Simulation summary

Q: What does rev-vdW-DF2 give for the reaction Ru(C6H6)* → Ru* + C6H6* on Ru(10-15)?
A: The transition-state Ru–C bond length for the bond being broken is 3.14 angstrom, the imaginary frequency of the transition state (magnitude, rigid slab) is 31 cm-1, the Bader charge on the adsorbate in the transition state (net) is -0.49 e and the ZPE difference between transition state and initial state is -0.07 eV.